Calculated properties

Compound & Space group & System & Functional & Remark & Result \\
\hline
SrRu2Zn2B & P4/mmm & (101) surface, ending in half a plane of RuB over Zn & r2SCAN & - & shift of the outer Ru atoms toward the vacuum, relative to the slab midplane -0.11 Å; shift of the outer B atoms toward the vacuum, relative to the slab midplane -0.03 Å \\
AsS$_4$Sc$_5$ & No. 71 & neutral As-site vacancy (VAs), under arsenic-rich conditions & r2SCAN & - & formation enthalpy 3.38 eV \\
In$_4$P$_4$SZn & No. 160 & (01$\bar{1}$20) facet, top layer In4P4SZn, then In4P4SZn, from the bulk band edges & r2SCAN+rVV10 & - & E$_{vac}$ − E$_{CBM}$ 4.20 eV \\
Al$_2$Ca$_2$O$_9$Sn$_2$ & No. 60 & N atom occupying an O lattice site (NO), 4c position, (x, y, z) = (0, 0.47, 0.25), growth chemical potentials minimizing the defect's E$_{form}$ & r2SCAN with HSE06 band edges & - & formation energy at the VBM for charge state +1 1.52 eV; formation energy at the VBM for charge state 0 2.81 eV; formation energy at the VBM for charge state -1 5.70 eV \\
ordered CuIn$_{0.5}$Al$_{0.5}$S$_2$ & No. 121 & Sn atom occupying an In lattice site (SnIn) & r2SCAN with HSE06 band edges & - & unpaired electron count at charge +1 0.00; unpaired electron count at charge 0 1; unpaired electron count at charge -1 0.00 \\
ordered Sr$_{0.5}$Ca$_{0.5}$Au$_2$ & No. 191 & (0001) facet, top layer half a plane of Sr, then 2 Au & r2SCAN & - & workfunction 2.22 eV \\
C$_{18}$H$_8$O$_6$Re$_2$ & No. 14 & - & r2SCAN+rVV10 & - & mean atomic volume 12.2 Å³/atom \\
polar orthorhombic HfO$_2$ & - & vacancy-assisted diffusion of substitutional In on Hf sites, net charge -5 & RPA+ on HSE06's orbitals & The guest and the vacancy have formal charges of one sign, so they may repel, and be kept together only by the definition; The r2SCAN search in 96 sites also met a path whose top is at only about 2.2 eV; this method missed its lab check & migration barrier in the (0 1 0) plane 2.87 eV \\
ordered Ga$_{0.25}$Al$_{0.75}$Sb & No. 215 & Fe atom occupying a Ga lattice site (FeGa), under the most favorable growth conditions for the defect & r2SCAN+rVV10 with HSE06 band edges & - & formation energy at the VBM for charge state +1 1.94 eV; formation energy at the VBM for charge state 0 1.55 eV; formation energy at the VBM for charge state -1 2.07 eV; formation energy at the VBM for charge state -2 3.51 eV \\
MgO$_{15}$V$_6$ & No. 8 & (001) facet, top layer half a plane of O, then VO and, on the other side, top layer half a plane of O, then 2 O & r2SCAN & - & surface energy γ̄ (mean of top and bottom surfaces) 0.56 J/m2; mean surface stress (f$_{xx}$ + f$_{yy}$)/2 (tension positive) -0.3 N/m \\
As$_2$Hg & No. 12 & - & HSE06 & - & theoretical bandgap in the monolayer limit 1.09 eV \\
FeNi$_8$ & No. 139 & isolated Mn impurity & r2SCAN & it replaces Fe & enthalpy of solution at saturation 0.14 eV; misfit volume ΔV 1.3 Å³ per solute atom; magnetic moment m of the solute 3.4 μ_B \\
BaCsLiO$_7$P$_2$ & No. 14 & (001) facet, top layer Cs, then O, from the bulk band edges & r2SCAN & - & E$_{vac}$ − E$_{CBM}$ -0.14 eV \\
BaS3 & P21212 & (111) surface, ending in S over Ba, from the bulk band edges & HSE06 & - & E$_{vac}$ − E$_{CBM}$ 3.15 eV \\
Cu2CdSnSe3S & Cm & In on Cd's site & r2SCAN with HSE06 band edges & - & (+1/0) charge transition level above the VBM 0.73 eV; (+1/0) charge transition level below the CBM 0.01 eV \\
perovskite LaO$_3$Y & - & O-site vacancy (VO), 8d site (0.19, 0.57, 0.69) & HSE06 & further charges may be stable & 300 K emission peak width (FWHM) for capture of a VBM hole by the +1 charge state 0.59 eV \\
ordered ZnSe$_{0.8}$S$_{0.2}$ & No. 160 & F atom occupying a Se lattice site (FSe), Wyck. 3a, frac. coords. 0 0 0.15, most defect-favoring growth limit & r2SCAN with HSE06 band edges & - & formation energy at the VBM for charge state +1 -0.11 eV; formation energy at the VBM for charge state -1 3.68 eV \\
GaInMgTe$_4$ & No. 82 & (001) facet, top layer half a plane of In, then 2 Te, from the bulk band edges & r2SCAN+rVV10 & - & ionization potential 5.26 eV \\
FePRe & No. 62 & (100) facet, top layer P, then Fe & r2SCAN & - & workfunction 4.85 eV \\
hematite (Fe$_2$O$_3$) & - & neutral Fe-site vacancy (VFe), under iron-rich conditions & r2SCAN+U & - & change in total magnetic moment 2 μ_B \\
anorthite (Al$_2$CaO$_8$Si$_2$) & No. 2 & Mg atom occupying an Al lattice site (MgAl), lattice site 2i, frac. coords [0.02, 0.78, 0.56] & r2SCAN with HSE06 band edges & further charges may be stable & unpaired electron count at charge 0 1; unpaired electron count at charge -1 0.00 \\
Sr2NF & Fd-3m & (210) surface, ending in N (out of Sr2N2F2) over Sr, Sr2NF2 (out of Sr2N2F2) and Sr, from the bulk band edges & r2SCAN & - & E$_{vac}$ − E$_{CBM}$ 1.27 eV \\
BCoMgO$_4$ & No. 62 & N atom occupying an O lattice site (NO), on the 4c site with fractional coordinates (0.42, 0.25, 0.25) & r2SCAN with HSE06 band edges & - & unpaired electron count at charge +1 0.00; unpaired electron count at charge 0 1; unpaired electron count at charge -1 0.00 \\
Fe$_3$Sc$_2$Si$_5$ & No. 128 & neutral Fe-site vacancy (VFe), 8h site at (0.36, 0.62, 0), Fe-rich conditions & r2SCAN & - & formation enthalpy 1.91 eV \\
sinoite (N$_2$OSi$_2$) & - & F–Al defect pair (FO–AlSi) & PBE0 & - & (0/−2) charge transition level above the VBM 5.27 eV \\
Bi2O2Se & C2/c & N on O's site & r2SCAN+rVV10 with HSE06 band edges & further charges may be stable & (+3/+1) charge transition level above the VBM 0.62 eV; (+3/+1) charge transition level below the CBM 0.99 eV; (+1/−1) charge transition level above the VBM 0.78 eV; (+1/−1) charge transition level below the CBM 0.83 eV \\
ordered Mg$_{0.25}$Hg$_{0.75}$S & No. 215 & pair of Hg_Mg and Mg_Hg antisite defects, charge: 0 & r2SCAN+rVV10 & - & energy cost of swapping two nearby atoms -0.04 eV \\
Be$_4$NaO$_7$Sb & No. 186 & (10$\bar{1}$0) facet, top layer half a plane of O, then NaBeSbO, from the bulk band edges & r2SCAN & - & ionization potential 7.37 eV \\
Cu$_3$O$_{12}$Ta$_2$Ti$_2$ & No. 12 & (001) facet, top layer 2 O, then Cu$_2$Ti$_2$O$_2$, from the bulk band edges & HSE06 & - & ionization potential 7.60 eV \\
BaMg12 & I4/mmm & (110) surface, ending in half a plane of BaMg2 over 2 Mg & r2SCAN & - & shift of the outer Ba atoms toward the vacuum, relative to the slab midplane -0.03 Å; shift of the outer Mg atoms toward the vacuum, relative to the slab midplane -0.08 Å \\
fluorite CaF$_2$ & - & Y–O defect pair (YCa–OF) & HSE06 & - & binding energy for ($\mathrm{O_{F}}$-$\mathrm{Y_{Ca}}$) (q = +1) from $\mathrm{O_{F}}$ (q = 0) + $\mathrm{Y_{Ca}}$ (q = +1) (positive if bound) 0.08 eV; binding energy for ($\mathrm{O_{F}}$-$\mathrm{Y_{Ca}}$) (q = 0) from $\mathrm{O_{F}}$ (q = -1) + $\mathrm{Y_{Ca}}$ (q = +1) (positive if bound) 1.12 eV \\
YTi$_x$Al$_{1-x}$O$_3$ (x = 0.5) & No. 62 & random solid solution & r2SCAN+U & - & mean absolute spin magnetic moment within Ti atomic spheres 0.67 μ_B \\